Calculated properties

[GGA-PBEsol] WRhPt in Imm2, (100) surface, 4.1 Å film: specific surface energy = 2.97 J m-2
[r²SCAN] orthorhombic GaZn₃Cu in Cmcm, No. 63, (010)-oriented surface, 23.0 Å film: specific surface energy = 1.04 J m-2
[r2SCAN+SOC] tetragonal NbHf₂CN₂ in I4mm, No. 107, (100)-oriented surface, 9.5 Å film (remark: doubtful: it includes the strain energy of another functional's geometry): specific surface energy = 3.01 J m-2
[HSE] GaP in P42/mnm, (001) surface, 7.7 Å film: specific surface energy = 0.75 J m-2; vs lab value: GaP (F-43m): surface energy = 0.94 J/m² ((110) face, fracture energy, fracture experiments)